Simulation summary

[r2SCAN] ZrB12 [Fm-3m]: formation energy from the elements = -0.23 eV atom⁻¹
[MACE-MPA-0+D3(BJ) (machine-learned potential)] AgHg2InS4 [Pmn2_1]: formation energy from the elements = -0.34 eV atom⁻¹